First-principles data

r2SCAN+SOC predicts that Al2Sc2Zr (I4/mmm) has a calculated energy gap of 0.0 eV.